Simulation summary

MgO2Zn (P-4m2, #115), 1.5 GPa
functional: r²SCAN
volume: 12 Å³ per atom

Hf5S3Se5Te2 (P3m1, #156), ε_biax = +1.5% in the (0001) plane
functional: r2SCAN+D3(BJ)
volume: 26 Å³ per atom

Bi2CdRb2Zn (P-6m2, #187)
functional: GGA-PBEsol
volume: 37 Å³ per atom

BaSr2Tl3Sn3H3 (R3)
functional: MACE-MPA-0 (machine-learned potential)
bulk modulus: 28 GPa

LaN2 (C2/c, #15)
functional: HSE
density of states within about 0.2 eV of the Fermi level: 0.463 states/eV per atom

F6KNaTi (P312, #149)
functional: HSE
computed smallest direct gap: 7.414 eV

F2SeSr2 (I4/mmm, #139)
functional: r²SCAN
remark: without LO-TO splitting
highest zone-center phonon frequency: 320 cm⁻¹

Pd3Mg (I4/mmm)
functional: r²SCAN
density: 9.358 g/cm³
mean distance to the nearest neighbour: 2.773 Å
lattice constant a: 3.966 Å
lattice constant c: 7.751 Å
mean distance from the Mg site to its 12 nearest neighbours: 2.783 Å

CoIn4 (Pm-3m, #221)
functional: SOGGA
lowest optical phonon at the zone centre (negative if imaginary): 40.04 cm⁻¹

CGaHfTa (P-3m1, #164), ε_biax = -0.5% in the (11-20) plane
functional: GGA-PBEsol
remark: without LO-TO splitting
highest zone-center phonon frequency: 672 cm⁻¹

AgAu (R-3m, #166)
functional: r²SCAN
lattice constant a: 2.921 Å
lattice constant c: 14.14 Å
density: 14.53 g/cm³
mean distance to the nearest neighbour: 2.898 Å

AgGaHg2S4 (I-42m, #121), (001) in-plane biaxial strain of +2%, no out-of-plane cell relaxation
functional: PET-OMat-S (machine-learned potential)
remark: without LO-TO splitting
highest zone-center phonon frequency: 291 cm⁻¹

Y2LuAlO (P4/mmm), at 15 GPa
functional: MACE-MPA-0 (machine-learned potential)
remark: without LO-TO splitting
highest zone-center phonon frequency: 486 cm⁻¹

TiRh4Zn2Mg (P4/mmm), on the lattice of TiRh4Zn2Al
functional: LDA+SOC
density of states within about 0.2 eV of the Fermi level: 0.380 states/eV per atom

Zn3PdAg (C2/c), at 7.5 GPa
functional: r2SCAN+D3(BJ)+SOC
volume: 14 Å³ per atom

Ga2Al2N3P (Cmm2)
functional: SCAN
remark: doubtful
hole mass (harmonic mean over directions): 0.386 m_e